| crystal | symmetry | case | theory | remark | maximum local spin moment [μ_B] |
|---|---|---|---|---|---|
| Re2K4OCl10 | Fmmm, no. 69 | W incorporated on the Re sublattice (W_{Re}), 1 in every 4 substituted | r2SCAN | not the ground state; doubtful: the cells may be in different spin or electronic states, so their differences needn't come from the stated change | 1.232 |
| AlCoFe4 | - | (110) film, approximately 8 Å thick | HSE06 | - | 3.186 |